Relaxed structures from a DFT study of interstitial O near the interface of amorphous HfO2 on amorphous SiO2

They can include metastable forms and reference structures, such as a clean host or a free molecule. Learned potentials proposed many of the starting structures, and made any amorphous part.

A periodic cell (Hf40O151Si35), relaxed in HSE06:
226
Lattice="11 0 0 0 11 0 0 0 24.3671" pbc="T T T"
O 6.917 3.711 0.016
Hf 8.036 7.38 0.138
Si 7.893 2.418 0.165
Hf 3.326 10.732 0.237
O 1.202 3.333 0.531
O 0.772 8.778 0.522
O 6.952 1.312 0.944
Hf 4.342 7.57 0.888
O 9.179 2.918 1.043
Hf 10.561 4.614 1.131
O 6.248 8.009 1.204
O 1.759 0.143 1.443
O 9.003 8.736 1.407
Hf 10.823 10.418 1.406
O 8.708 5.881 1.522
Hf 7.241 10.097 1.483
O 3.575 9.268 1.84
O 8.945 0.171 1.933
O 4.027 0.913 1.852
Hf 2.307 2.141 2.011
O 0.041 1.604 2.163
O 0.658 5.796 2.303
O 4.117 3.386 2.545
O 3.43 6.682 2.456
Hf 5.634 1.948 2.723
O 5.82 10.811 2.938
O 7.355 3.017 3.005
O 0.178 9.011 2.95
Hf 9.162 1.903 3.079
O 9.779 4.114 3.215
Hf 7.895 4.984 3.219
Hf 1.593 7.549 3.235
O 7.531 9.159 3.321
O 0.018 0.788 3.365
O 1.394 3.311 3.432
Hf 9.306 8.258 3.406
Hf 3.671 10.447 3.466
O 5.982 5.526 3.626
Hf 4.028 5.114 3.696
O 2.566 1.064 3.904
Hf 0.377 4.897 4.342
O 8.154 0.61 4.372
O 8.32 6.667 4.354
O 10.895 7.028 4.401
O 2.732 8.737 4.42
O 2.185 5.92 4.582
O 5.387 1.687 4.666
Hf 6.631 10.136 4.844
Hf 1.17 1.927 5.085
O 10.02 2.357 5.154
O 4.63 10.178 5.187
O 3.912 3.887 5.333
O 9.334 9.072 5.306
O 7.625 4.433 5.445
O 6.126 8.196 5.452
O 4.478 6.3 5.558
Hf 6.552 6.252 5.703
O 0.309 0.164 5.82
O 1.312 3.853 5.848
O 10.183 5.253 6.038
Hf 9.217 0.307 6.062
Hf 4.101 8.381 6.12
Hf 9.851 7.269 6.208
Hf 4.487 2.211 6.365
Hf 9.058 3.599 6.563
Hf 2.771 5.135 6.595
O 2.479 1.633 6.663
O 7.306 10.638 6.684
O 8.405 1.799 7.146
O 8.065 6.789 7.063
O 0.471 7.992 7.137
O 3.161 7.009 7.443
O 2.762 9.706 7.362
Hf 0.796 10.03 7.354
O 4.912 0.552 7.537
O 5.957 2.876 7.615
O 9.771 10.319 7.805
O 5.075 8.738 7.884
O 0.03 3.021 8.031
O 3.458 3.683 7.951
O 1.283 5.479 8.047
O 5.847 5.768 8.072
Hf 6.795 0.956 8.225
Hf 1.849 2.236 8.535
O 8.812 4.237 8.482
O 0.888 0.463 8.769
Hf 1.701 7.378 8.802
Hf 7.81 6.029 8.948
Hf 4.042 10.326 8.941
Hf 10.833 4.609 9.234
Hf 5.13 4.002 9.252
O 9.807 6.48 9.261
Hf 4.921 7.36 9.326
O 3.356 1.261 9.513
O 0.445 8.926 9.549
O 6.118 10.431 9.583
O 8.436 1.137 9.655
O 3.206 8.472 9.665
O 6.949 7.594 9.8
Hf 10.069 10.84 9.77
O 3.817 5.779 9.93
O 5.978 2.205 10.068
O 6.889 4.633 10.195
O 1.401 3.53 10.292
O 1.092 6.264 10.507
Hf 7.979 2.918 10.591
O 9.08 9.268 10.657
O 9.851 3.7 10.897
Hf 10.426 7.674 10.884
O 4.002 3.63 11.017
Hf 7.066 9.339 10.993
O 10.793 0.908 11.21
O 5.141 8.32 11.287
O 3.921 10.572 11.259
Hf 4.213 1.656 11.398
Hf 2.613 5.063 11.457
Hf 0.284 2.627 11.913
O 8.992 6.639 11.887
Si 4.198 9.292 12.2
O 7.355 10.878 12.158
O 2.38 1.879 12.346
O 7.858 2.427 12.448
O 0.363 7.898 12.572
O 5.447 1.542 12.913
Si 7.013 1.172 13.048
O 1.047 4.358 12.986
O 3.508 5.902 13.01
O 7.279 8.195 12.975
O 2.935 8.703 13.01
Si 8.413 7.043 13.313
O 5.232 9.72 13.408
Si 1.858 1.433 13.849
O 0.345 1.951 13.804
O 1.946 10.859 13.992
O 7.727 5.842 14.137
Si 0.07 7.61 14.121
Si 6.189 8.658 14.146
O 9.67 4.167 14.299
O 9.466 7.785 14.299
Si 0.266 4.571 14.442
Si 4.345 6.038 14.376
O 5.387 7.299 14.415
Si 2.302 9.359 14.365
O 7.468 0.896 14.573
O 5.083 4.609 14.609
O 0.448 6.153 14.661
O 2.823 2.145 14.906
O 0.977 8.654 14.938
Si 8.414 4.772 15.148
O 7.078 9.369 15.292
O 3.391 9.334 15.553
O 7.238 3.815 15.75
Si 7.687 10.837 15.747
O 0.73 3.906 15.839
O 3.503 6.298 15.753
Si 5.622 3.909 15.972
O 4.968 2.455 16.278
O 9.229 10.9 16.268
Si 3.42 2.006 16.395
O 9.099 5.508 16.408
O 0.325 1.449 16.847
O 3.131 0.528 16.944
O 6.84 0.261 17.044
Si 3.369 9.952 17.04
Si 0.919 2.956 17.126
O 5.082 4.814 17.221
Si 4.239 6.21 17.201
O 2.521 2.933 17.373
O 5.386 7.324 17.437
Si 10.034 0.666 17.457
O 4.784 9.799 17.718
Si 8.962 5.733 17.99
O 2.358 9.104 17.966
O 9.173 1.814 18.236
Si 6.176 10.365 18.188
O 3.138 6.524 18.343
O 7.67 6.566 18.327
O 0.194 3.457 18.492
O 10.244 6.547 18.508
Si 6.465 7.53 18.62
O 7.032 9.045 18.566
O 10.423 10.606 18.62
O 8.754 4.336 18.754
Si 2.61 7.908 19.037
Si 9.715 3.099 19.072
O 5.976 0.277 19.482
O 1.239 7.599 19.761
Si 10.696 7.238 19.887
O 5.881 7.144 20.08
Si 9.911 10.215 20.11
O 3.645 8.434 20.181
O 9.893 8.608 20.214
O 8.432 10.784 20.405
Si 7.026 0.523 20.662
O 9.671 2.864 20.687
O 7.202 2.11 20.776
O 10.478 6.185 21.103
Si 4.699 7.596 21.084
O 10.903 10.887 21.205
Si 8.343 2.865 21.626
O 3.878 6.337 21.679
O 7.817 4.343 21.986
O 6.349 10.971 22.005
O 5.387 8.519 22.243
O 5.197 4.289 22.535
Si 0.458 0.357 22.637
O 1.02 1.893 22.554
O 1.021 7.534 22.614
O 2.604 4.113 22.731
Si 10.649 6.614 22.658
Si 3.864 5.168 22.815
O 8.477 2.06 23.044
Si 6.138 9.744 22.995
O 1.764 10.311 22.951
Si 6.663 4.668 23.086
O 9.41 7.49 23.13
Si 1.957 2.838 23.492
O 6.778 6.187 23.529
Si 1.586 8.704 23.534
O 10.746 5.377 23.705
O 7.498 9.351 23.778
O 10.519 0.105 23.89
O 3.175 8.608 23.859
O 3.031 1.819 24.171
O 3.937 5.899 24.242
O 5.278 10.297 24.265

A periodic cell (Hf40O151Si35, charge -1, net moment 1 μB), relaxed in HSE06:
226
Lattice="11 0 0 0 11 0 0 0 24.3671" pbc="T T T"
O 7.095 3.732 0.088
Hf 8 7.41 0.142
Si 8.021 2.39 0.203
Hf 3.263 10.846 0.296
O 1.214 3.396 0.522
O 0.842 8.844 0.545
O 7.008 1.293 0.904
Hf 4.291 7.653 0.93
O 9.345 2.817 1.082
Hf 10.578 4.673 1.104
O 6.206 8.061 1.198
O 1.591 0.473 1.365
O 8.68 5.866 1.441
O 9 8.735 1.409
Hf 10.866 10.429 1.434
Hf 7.307 10.128 1.495
O 9.018 0.228 1.892
O 4.023 0.951 1.88
O 3.437 9.38 1.86
Hf 2.44 2.391 2.063
O 0.595 5.936 2.229
O 4.439 3.388 2.451
O 3.424 6.79 2.523
Hf 5.766 1.923 2.714
O 5.822 10.768 2.905
O 7.475 2.965 2.997
O 0.178 9.02 2.96
Hf 9.361 1.903 3.137
O 0.492 2.486 3.071
O 2.201 4.137 3.082
Hf 7.872 4.962 3.137
O 9.777 4.225 3.218
Hf 1.605 7.609 3.301
O 7.566 9.178 3.323
O 10.943 0.547 3.438
Hf 9.318 8.246 3.42
Hf 3.699 10.539 3.501
Hf 3.938 5.066 3.631
O 5.987 5.522 3.574
O 2.627 1.199 3.917
Hf 0.478 4.877 4.202
O 8.294 6.649 4.29
O 8.178 0.581 4.368
O 10.866 7.002 4.381
O 2.717 8.842 4.454
O 5.411 1.628 4.659
O 2.133 6.069 4.727
Hf 6.635 10.148 4.835
Hf 1.054 1.735 5.044
O 9.957 2.258 5.217
O 4.64 10.193 5.215
O 9.337 9.01 5.337
O 3.985 3.918 5.351
O 7.606 4.409 5.409
O 6.122 8.21 5.425
O 4.471 6.332 5.517
O 1.36 3.713 5.593
Hf 6.533 6.245 5.553
O 0.281 0.088 5.958
O 10.242 5.173 5.991
Hf 9.188 0.28 6.096
Hf 4.097 8.373 6.103
Hf 9.861 7.174 6.19
Hf 4.445 2.18 6.324
Hf 9.03 3.594 6.521
Hf 2.764 5.128 6.542
O 2.454 1.581 6.651
O 7.28 10.623 6.69
O 8.042 6.694 7.006
O 8.37 1.791 7.167
O 0.464 7.903 7.153
O 2.719 9.669 7.394
O 4.885 0.538 7.541
O 3.203 6.958 7.463
Hf 0.737 9.929 7.477
O 5.912 2.853 7.599
O 3.417 3.647 7.938
O 5.061 8.724 7.88
O 9.706 10.28 7.869
O 0.045 3.001 7.987
O 1.282 5.421 8.007
O 5.787 5.728 8.123
Hf 6.761 0.954 8.217
Hf 1.835 2.184 8.495
O 8.801 4.201 8.466
O 0.834 0.437 8.843
Hf 1.728 7.299 8.806
Hf 7.776 5.988 8.898
Hf 4.021 10.297 8.932
Hf 5.093 3.978 9.214
Hf 10.822 4.57 9.206
O 9.775 6.439 9.246
Hf 4.904 7.329 9.306
O 3.334 1.225 9.515
O 0.455 8.859 9.53
O 6.109 10.409 9.581
O 8.408 1.139 9.669
O 3.201 8.444 9.677
O 6.944 7.568 9.775
Hf 10.004 10.859 9.808
O 3.741 5.779 9.926
O 5.955 2.184 10.058
O 6.868 4.609 10.186
O 1.382 3.489 10.285
O 1.052 6.202 10.488
Hf 7.958 2.923 10.586
O 9.07 9.236 10.658
O 9.843 3.67 10.884
Hf 10.408 7.636 10.852
O 3.99 3.615 11.007
Hf 7.049 9.307 10.969
O 10.729 0.868 11.297
O 5.141 8.292 11.294
O 3.918 10.55 11.262
Hf 4.21 1.637 11.371
Hf 2.592 5.027 11.445
Hf 0.277 2.601 11.901
O 8.993 6.611 11.903
O 7.345 10.852 12.142
Si 4.199 9.272 12.198
O 2.376 1.863 12.339
O 7.831 2.417 12.442
O 0.365 7.887 12.538
O 5.431 1.511 12.904
Si 6.998 1.148 13.025
O 1.032 4.344 12.97
O 3.497 5.877 13.003
O 7.276 8.181 12.978
O 2.937 8.693 13.021
Si 8.418 7.04 13.319
O 5.226 9.705 13.414
Si 1.868 1.437 13.848
O 0.358 1.957 13.816
O 1.97 10.864 14.019
Si 0.074 7.611 14.086
Si 6.186 8.643 14.144
O 7.736 5.853 14.169
O 9.663 4.15 14.291
O 9.474 7.801 14.288
Si 0.258 4.565 14.42
Si 4.334 6.025 14.363
O 5.38 7.285 14.415
Si 2.312 9.356 14.372
O 7.462 0.878 14.553
O 5.082 4.601 14.609
O 0.434 6.149 14.628
O 2.835 2.163 14.898
O 0.979 8.648 14.918
Si 8.422 4.763 15.155
O 7.073 9.357 15.296
O 3.389 9.319 15.574
O 3.488 6.285 15.74
Si 7.676 10.833 15.737
O 7.238 3.817 15.763
O 0.738 3.927 15.825
Si 5.622 3.915 15.977
O 4.96 2.467 16.302
O 9.212 10.916 16.279
Si 3.411 2.013 16.393
O 9.143 5.47 16.412
O 0.304 1.481 16.837
O 3.103 0.532 16.927
O 6.819 0.272 17.023
Si 0.908 2.981 17.115
Si 3.359 9.959 17.053
O 5.092 4.84 17.218
Si 4.222 6.219 17.189
O 2.509 2.94 17.372
O 5.333 7.368 17.435
Si 10.017 0.703 17.456
O 4.764 9.847 17.758
Si 8.953 5.76 17.978
O 2.361 9.101 17.985
O 9.156 1.86 18.228
O 7.633 6.589 18.207
Si 6.173 10.397 18.192
O 3.114 6.507 18.331
O 0.178 3.498 18.473
O 10.206 6.609 18.507
Si 6.45 7.552 18.589
O 7.021 9.067 18.553
O 10.428 10.66 18.624
O 8.743 4.386 18.784
Si 2.614 7.892 19.044
Si 9.706 3.14 19.071
O 6.002 0.326 19.475
O 1.239 7.591 19.759
Si 10.686 7.279 19.887
O 5.913 7.145 20.059
Si 9.929 10.271 20.121
O 3.658 8.389 20.188
O 9.917 8.665 20.216
O 8.441 10.816 20.401
Si 7.039 0.557 20.671
O 9.688 2.9 20.683
O 7.228 2.141 20.796
O 10.448 6.235 21.1
Si 4.744 7.587 21.091
O 10.913 10.954 21.207
Si 8.374 2.89 21.645
O 3.981 6.308 21.709
O 6.355 0.006 22.002
O 7.82 4.354 22.01
O 5.424 8.547 22.213
O 1.033 1.925 22.593
O 0.981 7.614 22.608
Si 0.448 0.397 22.665
O 2.619 4.168 22.741
O 5.219 4.242 22.7
Si 10.622 6.674 22.655
Si 3.905 5.181 22.887
Si 6.097 9.796 23.005
O 1.765 10.363 22.952
O 8.558 2.081 23.051
O 9.372 7.534 23.126
Si 6.708 4.654 23.164
Si 1.98 2.886 23.511
O 6.77 6.19 23.543
Si 1.606 8.757 23.528
O 10.741 5.42 23.669
O 3.185 8.636 23.841
O 7.454 9.408 23.805
O 10.489 0.094 23.887
O 3.111 1.926 24.173
O 5.175 10.363 24.205
O 3.936 5.957 24.295

A periodic cell (Hf40O151Si35, charge -1, net moment 1 μB), relaxed in HSE06:
226
Lattice="11 0 0 0 11 0 0 0 24.3671" pbc="T T T"
O 7.045 3.701 0.092
Si 7.993 2.374 0.218
Hf 8.038 7.376 0.196
Hf 3.21 10.765 0.296
O 0.736 8.664 0.372
O 1.159 3.29 0.53
O 6.953 1.271 0.907
Hf 4.313 7.614 0.933
O 9.326 2.829 1.067
Hf 10.583 4.672 1.121
Hf 10.736 10.219 1.168
O 1.458 0.289 1.313
O 8.728 5.751 1.337
O 6.229 8.051 1.266
O 9.014 8.73 1.494
Hf 7.284 10.11 1.535
O 9.049 0.272 1.735
O 3.896 0.878 1.894
O 3.353 9.274 1.878
Hf 2.248 2.228 2.1
O 0.575 5.97 2.299
O 4.323 3.316 2.422
O 3.422 6.716 2.49
Hf 5.716 1.91 2.664
O 7.449 2.95 2.918
O 0.286 9.054 2.877
O 5.742 10.759 2.872
Hf 9.347 1.835 3.111
O 0.384 1.963 3.091
Hf 7.885 4.938 3.072
O 2.02 3.964 3.157
O 9.839 4.17 3.211
Hf 1.653 7.612 3.271
O 7.614 9.35 3.419
O 5.946 5.472 3.452
Hf 3.622 10.484 3.514
Hf 3.875 4.965 3.566
Hf 9.436 8.533 3.656
O 2.565 1.121 3.973
O 9.826 10.828 4.031
O 8.262 6.753 4.061
Hf 0.413 5.016 4.279
O 7.993 0.787 4.38
O 10.909 7.122 4.537
O 2.734 8.794 4.49
O 5.442 1.626 4.644
O 2.195 6.052 4.68
Hf 6.539 10.299 4.856
Hf 1.096 1.898 5.132
O 9.998 2.282 5.215
O 4.563 10.262 5.236
O 3.984 3.925 5.324
O 7.61 4.458 5.261
Hf 6.591 6.385 5.328
O 6.092 8.324 5.353
O 4.549 6.349 5.572
O 1.346 3.837 5.671
O 9.329 8.913 5.662
O 0.426 0.17 5.965
Hf 9.282 0.234 6.042
O 10.186 5.194 6.009
Hf 4.122 8.406 6.138
Hf 4.512 2.219 6.317
Hf 8.942 3.602 6.448
Hf 9.931 7.168 6.459
Hf 2.832 5.193 6.554
O 2.537 1.694 6.68
O 7.343 10.619 6.679
O 7.932 6.638 6.95
O 8.418 1.785 7.117
O 0.602 7.97 7.239
O 2.843 9.801 7.326
O 4.981 0.594 7.512
O 3.23 7.019 7.505
Hf 0.875 9.989 7.476
O 6.016 2.883 7.586
O 5.115 8.758 7.901
O 9.838 10.401 7.87
O 0.106 2.981 8.016
O 3.493 3.735 7.955
O 1.299 5.466 7.986
Hf 6.87 0.946 8.194
O 8.825 4.248 8.384
O 5.677 5.733 8.361
Hf 1.903 2.248 8.54
O 1.011 0.436 8.898
Hf 7.722 5.998 8.881
Hf 1.793 7.295 8.936
Hf 4.083 10.396 8.919
O 9.753 6.564 8.998
Hf 10.815 4.601 9.133
Hf 5.186 3.901 9.203
Hf 4.875 7.412 9.344
O 3.47 1.354 9.518
O 3.195 8.645 9.64
O 0.463 8.885 9.607
O 6.154 10.443 9.562
O 8.475 1.122 9.663
O 6.94 7.599 9.784
Hf 10.12 10.845 9.82
O 3.404 6.121 10.025
O 6.022 2.177 10.098
O 6.962 4.562 10.182
O 1.408 3.53 10.296
O 0.858 6.141 10.472
Hf 8.014 2.877 10.618
O 9.074 9.283 10.659
O 9.857 3.726 10.845
Hf 10.344 7.621 10.796
O 4.032 3.756 10.968
Hf 7.062 9.35 10.96
O 10.754 0.941 11.29
O 5.123 8.378 11.294
O 3.966 10.671 11.303
Hf 4.231 1.743 11.414
Hf 2.539 5.082 11.475
O 8.884 6.606 11.788
Hf 0.278 2.679 11.897
Si 4.191 9.36 12.207
O 7.297 10.868 12.18
O 2.395 1.972 12.358
O 7.905 2.403 12.484
O 0.326 7.786 12.485
O 5.458 1.618 12.936
O 0.997 4.404 13.002
O 7.223 8.178 12.952
O 2.892 8.764 12.963
Si 7.005 1.177 13.063
O 3.461 5.902 13.052
Si 8.347 7.005 13.232
O 5.188 9.725 13.467
Si 1.859 1.497 13.849
O 0.353 2.02 13.814
Si 0.028 7.59 14.043
O 1.95 10.921 13.977
O 7.677 5.801 14.069
Si 6.168 8.649 14.148
O 9.42 7.739 14.2
O 9.651 4.181 14.332
Si 2.244 9.4 14.319
Si 4.314 6.036 14.4
O 5.367 7.292 14.447
Si 0.243 4.593 14.469
O 7.423 0.893 14.596
O 5.05 4.602 14.634
O 0.424 6.179 14.695
O 0.882 8.712 14.815
O 2.827 2.179 14.925
Si 8.37 4.788 15.133
O 7.087 9.351 15.284
O 3.287 9.314 15.545
Si 7.699 10.817 15.736
O 7.218 3.815 15.752
O 3.488 6.29 15.79
O 0.719 3.939 15.871
Si 5.604 3.897 15.986
O 9.261 10.911 16.189
O 4.966 2.437 16.307
Si 3.413 2 16.413
O 9.008 5.587 16.379
O 0.333 1.459 16.829
O 3.107 0.518 16.944
Si 3.36 9.941 17.024
O 6.926 0.224 17.084
Si 0.918 2.963 17.138
O 5.074 4.796 17.244
Si 4.227 6.19 17.233
Si 10.037 0.661 17.407
O 2.519 2.931 17.392
O 5.368 7.306 17.482
O 4.822 9.814 17.606
Si 8.932 5.734 17.974
O 2.408 9.094 18.009
O 9.182 1.793 18.218
Si 6.185 10.347 18.192
O 3.128 6.492 18.379
O 7.651 6.543 18.398
O 0.194 3.439 18.511
O 10.224 6.537 18.482
O 10.394 10.557 18.533
O 6.997 9.017 18.622
O 8.747 4.307 18.684
Si 6.441 7.502 18.673
Si 9.702 3.083 19.061
Si 2.609 7.881 19.07
O 5.964 0.26 19.484
O 1.206 7.584 19.73
Si 10.662 7.232 19.867
Si 9.912 10.215 20.045
O 5.857 7.098 20.122
O 3.624 8.379 20.242
O 9.871 8.611 20.183
O 8.445 10.799 20.377
Si 7.021 0.499 20.671
O 9.634 2.87 20.674
O 7.183 2.086 20.812
O 10.4 6.192 21.082
Si 4.693 7.551 21.146
O 10.972 10.912 21.055
Si 8.329 2.851 21.651
O 3.901 6.278 21.742
O 7.793 4.325 22.016
O 6.36 10.92 22.004
O 5.397 8.482 22.278
Si 0.466 0.319 22.533
O 1.02 7.525 22.477
O 1.009 1.862 22.55
Si 10.642 6.613 22.637
O 5.21 4.244 22.691
O 2.608 4.097 22.788
Si 3.874 5.137 22.911
O 1.766 10.28 22.877
Si 6.091 9.74 23.04
O 8.516 2.05 23.06
Si 6.695 4.648 23.178
O 9.415 7.479 23.177
Si 1.612 8.662 23.422
Si 1.942 2.801 23.514
O 6.782 6.182 23.582
O 10.821 5.377 23.661
O 10.435 10.953 23.679
O 3.165 8.577 23.845
O 7.453 9.37 23.844
O 3.04 1.797 24.15
O 5.146 10.296 24.232
O 3.934 5.916 24.315

A periodic cell (Hf40O151Si35, charge -2), relaxed in HSE06:
226
Lattice="11 0 0 0 11 0 0 0 24.3671" pbc="T T T"
Si 7.968 2.366 0.144
Hf 8.029 7.331 0.178
Hf 3.324 10.815 0.175
O 1.186 3.212 0.537
O 0.757 8.739 0.54
O 6.93 1.324 0.863
Hf 4.313 7.64 0.884
O 9.271 2.772 1.062
O 1.642 0.228 1.164
Hf 10.491 4.613 1.203
O 6.234 8.002 1.184
O 8.998 8.676 1.436
Hf 10.795 10.394 1.411
O 8.651 5.782 1.477
Hf 7.207 10.089 1.497
O 3.949 0.941 1.83
O 8.921 0.134 1.921
O 3.477 9.3 1.864
Hf 2.077 2.054 2.11
O 0.617 5.821 2.311
O 5.787 4.264 2.351
O 3.465 6.702 2.449
Hf 5.525 2.224 2.585
O 3.656 3.306 2.628
O 0.107 1.132 2.812
O 5.823 10.806 2.911
O 0.193 9.062 2.986
Hf 9.233 1.826 3.102
O 7.462 2.785 3.155
O 9.697 4.143 3.226
Hf 7.638 4.837 3.165
Hf 1.65 7.581 3.263
O 7.519 9.127 3.331
O 1.142 3.281 3.423
Hf 9.312 8.254 3.448
Hf 4.253 5.108 3.527
Hf 3.756 10.511 3.456
O 6.087 6.046 3.779
O 2.461 0.961 3.929
Hf 0.345 4.934 4.324
O 8.253 0.503 4.385
O 8.433 6.684 4.431
O 5.259 1.76 4.531
O 2.206 5.914 4.54
O 10.971 7.075 4.45
O 2.782 8.753 4.457
Hf 6.654 10.169 4.816
Hf 1.111 1.949 5.058
O 9.989 2.306 5.179
O 4.659 10.247 5.212
O 4.081 4.017 5.321
O 7.504 4.44 5.404
O 9.345 9.078 5.357
O 4.477 6.424 5.615
O 6.165 8.315 5.561
Hf 6.566 6.371 5.696
O 0.298 0.158 5.775
O 1.37 3.866 5.802
O 10.171 5.212 6.048
Hf 9.216 0.32 6.109
Hf 4.123 8.445 6.131
Hf 9.838 7.252 6.195
Hf 4.5 2.263 6.292
Hf 8.949 3.63 6.485
Hf 2.83 5.214 6.481
O 2.502 1.665 6.605
O 7.294 10.684 6.699
O 8.091 6.787 7.117
O 8.402 1.83 7.176
O 0.474 8.007 7.16
Hf 0.807 10.039 7.299
O 2.771 9.734 7.367
O 3.204 7.039 7.505
O 4.895 0.61 7.55
O 5.974 2.901 7.599
O 9.8 10.314 7.824
O 3.475 3.713 7.916
O 5.081 8.796 7.937
O 0.076 2.996 8.035
O 1.291 5.505 8.015
Hf 6.781 0.978 8.222
O 5.835 5.778 8.154
O 8.826 4.255 8.424
Hf 1.897 2.259 8.467
O 0.932 0.457 8.731
Hf 1.7 7.389 8.794
Hf 4.027 10.354 8.942
Hf 7.812 6.022 8.977
Hf 5.133 4.018 9.222
Hf 10.855 4.61 9.168
O 9.808 6.472 9.297
Hf 4.904 7.384 9.325
O 3.356 1.296 9.534
O 0.435 8.937 9.601
O 6.113 10.467 9.607
O 8.45 1.105 9.671
O 3.19 8.508 9.692
O 6.945 7.606 9.82
Hf 10.126 10.813 9.769
O 3.802 5.806 9.955
O 5.982 2.21 10.068
O 6.919 4.603 10.206
O 1.425 3.562 10.284
O 1.097 6.277 10.504
Hf 7.997 2.889 10.584
O 9.086 9.271 10.681
O 9.861 3.692 10.86
Hf 10.426 7.661 10.888
O 4.018 3.654 11.021
Hf 7.068 9.358 10.97
O 10.835 0.908 11.206
O 5.14 8.346 11.305
O 3.917 10.604 11.283
Hf 4.233 1.686 11.387
Hf 2.614 5.082 11.434
Hf 0.307 2.648 11.86
O 8.976 6.633 11.906
Si 4.187 9.314 12.203
O 7.338 10.854 12.21
O 2.396 1.894 12.355
O 7.878 2.406 12.449
O 0.361 7.853 12.594
O 5.455 1.565 12.927
O 1.021 4.373 12.977
O 3.492 5.91 13.028
O 7.257 8.194 12.988
O 2.911 8.722 13
Si 7.011 1.173 13.06
Si 8.391 7.045 13.32
O 5.195 9.726 13.443
Si 1.831 1.432 13.829
O 0.337 1.997 13.782
O 1.837 10.851 13.963
Si 0.05 7.578 14.134
Si 6.17 8.665 14.15
O 7.705 5.846 14.154
O 9.64 4.152 14.307
O 9.448 7.778 14.314
Si 2.249 9.367 14.342
Si 0.242 4.543 14.428
Si 4.329 6.044 14.386
O 5.371 7.306 14.446
O 7.452 0.916 14.601
O 5.068 4.612 14.623
O 0.411 6.124 14.693
O 2.81 2.075 14.922
O 0.958 8.626 14.948
Si 8.399 4.775 15.156
O 7.065 9.377 15.298
O 3.334 9.378 15.533
Si 7.693 10.835 15.748
O 7.223 3.822 15.77
O 0.715 3.874 15.825
O 3.488 6.291 15.77
Si 5.606 3.899 15.977
O 9.25 10.88 16.232
O 4.959 2.438 16.275
Si 3.412 1.982 16.408
O 9.101 5.511 16.408
O 0.341 1.415 16.849
O 3.133 0.525 17.017
Si 3.37 9.944 17.034
O 6.901 0.249 17.086
Si 0.912 2.934 17.113
O 5.053 4.785 17.236
Si 4.214 6.182 17.22
Si 10.037 0.635 17.441
O 2.514 2.933 17.364
O 5.358 7.29 17.476
O 4.829 9.776 17.602
Si 8.962 5.718 17.993
O 2.398 9.079 17.983
O 9.17 1.794 18.194
Si 6.182 10.336 18.183
O 7.662 6.546 18.312
O 3.103 6.482 18.355
O 0.18 3.44 18.471
O 10.239 6.516 18.543
Si 6.456 7.495 18.642
O 7.016 9.009 18.576
O 10.395 10.57 18.606
O 8.734 4.306 18.719
Si 9.699 3.074 19.044
Si 2.613 7.878 19.058
O 5.919 0.223 19.484
O 1.229 7.602 19.767
Si 10.691 7.215 19.925
O 5.899 7.098 20.102
Si 9.876 10.194 20.105
O 3.67 8.383 20.183
O 9.879 8.586 20.218
O 8.376 10.727 20.354
O 9.65 2.835 20.646
Si 6.984 0.474 20.662
O 7.186 2.056 20.754
O 10.483 6.166 21.137
Si 4.711 7.544 21.111
O 10.83 10.91 21.187
Si 8.325 2.834 21.596
O 3.897 6.27 21.666
O 7.761 4.31 21.889
O 6.322 10.927 22.008
O 5.389 8.483 22.251
Si 0.384 0.338 22.648
O 0.939 1.876 22.567
O 5.183 4.249 22.643
O 1.021 7.505 22.637
Si 10.652 6.583 22.71
O 2.569 4.118 22.767
Si 3.847 5.148 22.862
O 1.679 10.279 22.896
O 8.529 2.035 22.997
Si 6.145 9.702 23.02
Si 6.689 4.656 23.074
O 9.409 7.461 23.159
Si 1.953 2.783 23.484
O 6.795 6.188 23.459
Si 1.559 8.708 23.546
O 10.738 5.338 23.738
O 3.158 8.66 23.833
O 7.514 9.33 23.776
O 10.418 0.041 23.869
O 3.129 1.75 23.898
O 3.903 5.967 24.235
O 7.103 3.723 24.328
O 5.278 10.237 24.287
